First-principles data

* Sc3Au2Zn (P4/mmm): r2SCAN meta-GGA bulk modulus B0 102 GPa
* cadmium(II) oxide (Pm-3n, no. 223): HSE06 hybrid DFT computed VBM–CBM gap 1.58 eV; vs lab value: CdO (phase not stated): band gap 0.84 eV (indirect)
* ordered Sn0.4Si0.2Ge0.4 (Imm2, no. 44): DFT (PBEsol) electronic density of states near the Fermi level (within about 0.4 eV) 0.111 states/eV per atom, GH 32.70 GPa, E_VRH 82.48 GPa, Γ-point frequency of the computational cell's topmost phonon branch 349.6 cm^-1, E_mix (ref. Sn2Si3 and Sn2Ge3, both Imm2) 2.556 meV per atom, Poisson's ratio (Voigt–Reuss–Hill average) 0.261
* Hf2Al (P6_3/mmc, no. 194): SevenNet-l3i5 (machine-learned potential) (remark: without LO-TO splitting) maximum zone-center phonon frequency (no LO-TO splitting) 283 cm^-1